Simulation summary

[PET-MAD-S 1.6 (machine-learned potential)] FrCsBaSrF6 (space group F-43m) (remark: doubtful: the cell and its end members may not have kept one structure): energy of mixing from Fr2BaSrF6 and Cs2BaSrF6 in the Fm-3m structure = -5.282 meV/atom